LDA predicts that wurtzite InN [P63mc] (+2.25% biaxial strain in the (0001) plane, other dimensions held) has a lowest optical phonon at the zone centre (negative if imaginary) of 88.96 cm⁻¹.
PET-OMat-S (machine-learned potential) predicts that rhombohedral intermetallic TaNi4 [R-3m, rhombohedral] has a lowest optical phonon at the zone centre (negative if imaginary) of 66.66 cm⁻¹.
PBEsol predicts that orthorhombic BeHg3STe3 [Amm2, orthorhombic] has a lowest optical phonon at the zone centre (negative if imaginary) of 21.66 cm⁻¹.
r2SCAN gives AuCu3-type YSn3 a lowest optical phonon at the zone centre (negative if imaginary) of 63.45 cm⁻¹.
rVV10 gives orthorhombic CuC2N3 [Cmcm, orthorhombic] a lowest optical phonon at the zone centre (negative if imaginary) of 10.92 cm⁻¹.
MACE-MPA-0 (machine-learned potential) gives tetragonal intermetallic TiCoCu [I4mm, tetragonal] a lowest optical phonon at the zone centre (negative if imaginary) of 165.9 cm⁻¹.
SevenNet-l3i5 (machine-learned potential) predicts that orthorhombic scandium nickel silicide (Sc2NiSi4) [Ibam, orthorhombic] has a lowest optical phonon at the zone centre (negative if imaginary) of -186.7 cm⁻¹.
PBEsol gives cubic cesium tin fluoride (Cs2SnF6) [Fm-3m, cubic] a lowest optical phonon at the zone centre (negative if imaginary) of 42.70 cm⁻¹, a mean electronic relative permittivity of 2.140, a long-wavelength refractive index (mean over directions) of 1.463 and a birefringence (extraordinary less ordinary index) of 0.000.